InGaSbAs [P3m1]
functional: r2SCAN
atomic volume: 28.8 Å3/atom

Cu2GaAlS4 [I-42m]
functional: r2SCAN+D3(BJ)-ATM
remark: without LO-TO splitting
highest phonon wavenumber at q = 0 (without LO–TO splitting): 453 cm⁻¹

GaAl6As5Sb2 [R3m]
functional: PET-MAD-S 1.6 (machine-learned potential)
C44: 32.33 GPa
polycrystalline Poisson's ratio ν (Hill average): 0.258
calculated Vickers hardness (empirical relation): 5.376 GPa
polycrystalline longitudinal elastic wave velocity vl: 5.174 km s⁻¹
transverse sound velocity vt of the polycrystalline aggregate: 2.954 km s⁻¹
Debye temperature from elastic constants: 335.6 K

LiAlS2 [I-42d]
functional: r2SCAN
orientationally averaged effective hole mass (harmonic average): 0.758 mₑ

BeZnS2 [Pmn21]
functional: r2SCAN
atomic volume: 16.9 Å3/atom

Y4Au3Li [P4/mmm], +2.4% biaxial strain in the (001) plane
functional: PET-OMat-S (machine-learned potential)
atomic volume: 24.3 Å3/atom

Mo2RuAl [Immm]
functional: MS2
atomic volume: 14.5 Å3/atom

Sr2CdSb2 [Cmc21], ε_[001] = -0.5%, uniaxial
functional: HSE06
remark: without LO-TO splitting
highest phonon wavenumber at q = 0 (without LO–TO splitting): 153 cm⁻¹

MnFe [Cmmm]
functional: r2SCAN
remark: doubtful
lowest zone-center optical phonon frequency (negative if imaginary): 174.5 cm⁻¹

MgIrZn2 [P4/mmm]
functional: LDA+SOC
atomic volume: 13.9 Å3/atom

NbNi6Cd [P4/mmm]
functional: r2SCAN
average DOS within approximately ±0.2 eV of the Fermi level: 0.832 states/eV per atom

InGa2AlSb4 [I-42m]
functional: SevenNet-0 (machine-learned potential)
enthalpy of formation: -0.14 eV/atom

Ga3AlAs3Sb [R3m]
functional: GAM
atomic volume: 26.3 Å3/atom

BaSi [Pnma]
functional: HSE06
theoretical band gap Eg: 0.00 eV

Cd2Sn2As2BiSb [C2], at p = 0.5 GPa
functional: SevenNet-l3i5+D3(BJ) (machine-learned potential)
atomic volume: 31.1 Å3/atom

MgTi2O4 [Cmcm]
functional: r2SCAN
ρ_calc: 4.480 g/cc
average nearest-neighbour interatomic distance: 2.026 angstrom
lattice constant a: 2.876 angstrom
cell parameter along the b axis: 9.570 angstrom
c-axis length: 9.915 angstrom
average distance d_avg from Mg to the 6 nearest atoms: 2.152 angstrom
experiment: MgTi2O4 (spinel, Fd-3m): density 4.05 g/cm³ (pycnometry)

ZnPd3 [I4/mmm]
functional: PBEsol+DMFT
largest screened d-shell local moment in the paramagnetic phase: 0.026 μB
instantaneous d-shell moment (maximum over sites): 0.579 μB
quasi-particle mass in units of the bare band mass: 1.043

alpha-PtO2 [P63mc], biaxial ε∥ = +2%, (0001) plane
functional: GW (G₀W₀@r2SCAN)
theoretical smallest direct gap: 3.171 eV

La3PSe2 [C2/m]
functional: vdW-DF-C09
average DOS within approximately ±0.4 eV of the Fermi level: 0.478 states/eV per atom

ZrPb2S5Se [P3m1]
functional: vdW-DF3-opt2
atomic volume: 24.0 Å3/atom

Be4Si3CN8 [C2], ε_[001] = -1.2%, uniaxial
functional: B3LYP
theoretical smallest direct gap: 5.518 eV

Cs2Ag2TiS4 [C222]
functional: r2SCAN
remark: without LO-TO splitting
highest phonon wavenumber at q = 0 (without LO–TO splitting): 409 cm⁻¹

Ga4PSb3 [Amm2]
functional: PET-OMAD-S (machine-learned potential)
enthalpy of formation: -0.15 eV/atom

MgAu2SnSSe3 [Cm]
functional: r2SCAN+SOC
enthalpy of formation: -0.44 eV/atom